1. pyridine iodine monochloride (C$_{5}$H$_{5}$NICl) (space group P-1, no. 2): r²SCAN+rVV10 5p orbital population per I atom (occupied states) 5.7, I 5p-band center vs. VBM (occupied states) -0.32 eV, 3p orbital population per Cl atom (occupied states) 5.0, Cl 3p-band center vs. VBM (occupied states) -3.95 eV